Q: What does learned potential, on a structure that it relaxed and DFT didn't give for a (01$\bar{1}$8)-oriented surface of Ti$_3$WC$_4$ (R$\bar{3}$m) (slab: large)?
A: The MLIP adsorption energy of OH at the MLIP-relaxed geometry, without DFT relaxation is 0.01 eV.

Q: What does learned potential, on a structure that it relaxed and DFT didn't give for a (11$\bar{2}$1)-oriented surface of BaNiTeO$_6$ (P312)?
A: The MLIP adsorption energy of OH at the MLIP-relaxed geometry, without DFT relaxation is 0.51 eV.

Task: estimate the learned potential, on a structure that it relaxed and DFT didn't result for the (301) surface of LiAu6Zn2 (P42/mnm) (slab: large).
Answer: MLIP adsorption energy of OH at the MLIP-relaxed geometry, without DFT relaxation -0.38 eV, MLIP adsorption energy of OOH at the MLIP-relaxed geometry, without DFT relaxation 3.303 eV and MLIP adsorption energy difference (OH minus OOH) on an MLIP-relaxed structure without DFT relaxation -3.69 eV

Q: What does learned potential, on a structure that it relaxed and DFT didn't give for a (111)-oriented surface of InSn$_2$Ge$_4$Te$_8$ (P$\bar{1}$)?
A: The MLIP adsorption energy of OH at the MLIP-relaxed geometry, without DFT relaxation is -0.21 eV.